Simulation summary

crystal  space group  case  method  remark  result
CrAu2Pd  P4/mmm  -  HSE  -  net spin moment 1.10 μ_B/atom
Ca2Cu3Sb  R-3m  -  r²SCAN  -  calculated VBM–CBM gap 0.00 eV
V4SiC2P  P-6m2  -  GGA-PBEsol  without LO-TO splitting  highest Γ-point phonon frequency 678 cm-1
HfS3  P21/m  +3% uniaxial strain along [100]  rVV10  -  atomic volume 21.4 Å^3/atom